DFT results

Ca₄SnO₅ (space group I4) was studied in r2SCAN+rVV10, where its formation energy per atom equals -2.83 eV/atom.